{"formula": "pristine monoclinic ZrO2(-111)", "case": "F atom (bonded to 2 Zr of the surface) of reacted F2 (split into 2 × F (on Zr)), adsorption density 0.75 nm⁻²", "xc": "r2SCAN+rVV10", "remark": "other products may be lower", "shortest bond length F-Zr (to the surface) [Å]": 2.14, "longest bond length F-Zr (to the surface) [Å]": 2.36, "height above the adsorbate-free surface's top heavy atom [Å]": 0.3}